1. HfRh<sub>6</sub>Sb (space group P4/mmm), neutral V<sub>Sb</sub> center, 32-atom cell, from the pure elements: HSE06 (remark: doubtful: it includes the strain energy of another functional's geometry) E<sub>form</sub> 4.6 eV
2. AlSeO<sub>4</sub>F (space group P-1), neutral F<sub>i</sub> center, 28-atom cell, from the pure elements: HSE06 E<sub>form</sub> 1.4 eV
3. W<sub>2</sub>TiMoS<sub>8</sub> (space group Pmm2), neutral H<sub>i</sub> center, 24-atom cell, from the pure elements: rVV10 E<sub>form</sub> 0.0 eV
4. InGa<sub>7</sub>P<sub>7</sub>As (space group Cm), neutral P<sub>Ga</sub> center (site 3 of 4), 32-atom cell, from the pure elements: r²SCAN+D4 E<sub>form</sub> 3.0 eV
5. Nb4Rh (space group R-3m), neutral Nb vacancy (next to 5 Nb and 3 Rh), 35-atom cell, Nb-rich: HSE06 (remark: doubtful: it includes the strain energy of another functional's geometry) E<sub>form</sub> 2.9 eV
6. CaAu<sub>4</sub>Ag<sub>2</sub> (space group I4/mmm), neutral V<sub>Au</sub> center, 28-atom cell, from the pure elements: HSE06 (remark: doubtful: it includes the strain energy of another functional's geometry) E<sub>form</sub> 0.7 eV
7. MgRh<sub>4</sub>NiIn<sub>2</sub> (space group P4/mmm), neutral Rh<sub>Ni</sub> center, 32-atom cell, from the pure elements: PET-OMat-S (machine-learned potential) E<sub>form</sub> 0.4 eV
8. KNa<sub>2</sub>BiBr<sub>6</sub> (space group R3), neutral V<sub>Na</sub> center (site 2 of 2), 30-atom cell, from the pure elements: PBEsol E<sub>form</sub> 4.1 eV
9. Ta<sub>4</sub>Nb<sub>2</sub>C<sub>3</sub> (space group P3m1), neutral Ta<sub>Nb</sub> center (site 1 of 2), 36-atom cell, from the pure elements: PBEsol E<sub>form</sub> -0.2 eV
10. MgCdSSe (space group Cm), neutral V<sub>Mg</sub> center (next to 3 S and 1 Se), 36-atom cell, from the pure elements: PET-OMat-S (machine-learned potential) E<sub>form</sub> 5.2 eV
11. Pb<sub>4</sub>Sn<sub>3</sub>Te<sub>7</sub> (space group P-1), neutral V<sub>Sn</sub> center (site 1 of 2), 28-atom cell, from the pure elements: HSE06 (remark: doubtful: it includes the strain energy of another functional's geometry) E<sub>form</sub> 1.1 eV
12. cadmium tin arsenide (CdSnAs<sub>2</sub>) (space group P-4m2), neutral V<sub>Cd</sub> center, 32-atom cell, from the pure elements: PET-OMat-S (machine-learned potential) E<sub>form</sub> 1.6 eV
13. Ta2MoAlN2 (space group P21/m), neutral N vacancy (next to 1 Mo and 5 Ta), 24-atom cell, from the pure elements: PET-OMat-S (machine-learned potential) E<sub>form</sub> 2.4 eV
14. Mo<sub>3</sub>VS<sub>5</sub>Se<sub>3</sub> (space group P3m1), neutral S<sub>Mo</sub> center (site 1 of 3), 36-atom cell, from the pure elements: r²SCAN+D3(BJ) E<sub>form</sub> 6.2 eV
15. TaTi<sub>2</sub>C<sub>2</sub>Si (space group P-3m1), neutral C<sub>i</sub> center, 48-atom cell, from the pure elements: PET-OMat-S (machine-learned potential) E<sub>form</sub> 0.8 eV
16. TaNi6Ga (space group P-6m2), neutral O interstitial, 24-atom cell, from the pure elements: r²SCAN E<sub>form</sub> -0.4 eV
17. ScHfN (space group P3m1), neutral V<sub>Hf</sub> center, 27-atom cell, from the pure elements: r²SCAN E<sub>form</sub> 3.3 eV
18. ZrTiPt<sub>2</sub>Si<sub>2</sub> (space group P-4m2), neutral Zr<sub>Ti</sub> center, 48-atom cell, from the pure elements: LDA (remark: doubtful: it includes the strain energy of another functional's geometry) E<sub>form</sub> -0.4 eV
19. Eu2H3Br (space group P-3m1), neutral He interstitial, 24-atom cell, from the pure elements: PET-OMat-S+D3(BJ) (machine-learned potential) E<sub>form</sub> 0.4 eV
20. MgCo<sub>2</sub>BiO<sub>6</sub> (space group R3), neutral V<sub>Co</sub> center (site 1 of 2), 40-atom cell, from the pure elements: r²SCAN+rVV10 E<sub>form</sub> 3.3 eV
21. TiNbZn<sub>4</sub> (space group F-43m), neutral Ti<sub>Zn</sub> center, 24-atom cell, from the pure elements: PET-MAD-S 1.6 (machine-learned potential) E<sub>form</sub> 0.5 eV
22. Y<sub>3</sub>PdZn<sub>3</sub>Si<sub>2</sub> (space group P31m), neutral V<sub>Y</sub> center, 27-atom cell, from the pure elements: PBEsol E<sub>form</sub> 3.8 eV
23. hexagonal LaH<sub>3</sub>O<sub>3</sub> (space group P6<sub>3</sub>/m), neutral V<sub>H</sub> center, 28-atom cell, from the pure elements: r²SCAN E<sub>form</sub> 2.8 eV
24. Pt3TeS2Se3 (space group P3m1), neutral S vacancy (site 1 of 2), 36-atom cell, from the pure elements: r²SCAN (remark: doubtful: it includes the strain energy of another functional's geometry) E<sub>form</sub> 1.9 eV
25. magnesium metasilicate (MgSiO<sub>3</sub>) (space group Imm2), neutral V<sub>O</sub> center (site 4 of 4), 30-atom cell, from the pure elements: r²SCAN+rVV10 (remark: doubtful: it includes the strain energy of another functional's geometry) E<sub>form</sub> 6.9 eV
26. CaY8 (space group I4/mmm), neutral C interstitial, 27-atom cell, Y-rich: WC (remark: doubtful: it includes the strain energy of another functional's geometry) E<sub>form</sub> -0.9 eV
27. WCu<sub>4</sub> (space group Pm), neutral V<sub>Cu</sub> center (next to 8 Cu and 2 W), 30-atom cell, Cu-rich: HSE06 (remark: doubtful: it includes the strain energy of another functional's geometry) E<sub>form</sub> 0.0 eV
28. Ca<sub>3</sub>Sn (space group P6<sub>3</sub>/m), neutral V<sub>Sn</sub> center, 24-atom cell, Ca-rich: PET-MAD-S 1.6 (machine-learned potential) E<sub>form</sub> 0.9 eV
29. Pd<sub>14</sub>InSb (space group P4/mmm), neutral V<sub>Pd</sub> center (site 1 of 5), 32-atom cell, from the pure elements: r²SCAN E<sub>form</sub> 1.5 eV
30. calcium metaniobate (CaNb<sub>2</sub>O<sub>6</sub>) (space group C2/m), neutral V<sub>O</sub> center (site 1 of 3), 36-atom cell, from the pure elements: HSE06 (remark: doubtful: it includes the strain energy of another functional's geometry) E<sub>form</sub> 6.2 eV
31. K<sub>2</sub>BaTa<sub>3</sub>O<sub>9</sub> (space group P-3m1), neutral V<sub>K</sub> center, 30-atom cell, from the pure elements: LDA (remark: doubtful: it includes the strain energy of another functional's geometry) E<sub>form</sub> 2.8 eV
32. Mo<sub>2</sub>CuAl<sub>9</sub> (space group P312), neutral C<sub>i</sub> center, 36-atom cell, from the pure elements: PBEsol E<sub>form</sub> 1.0 eV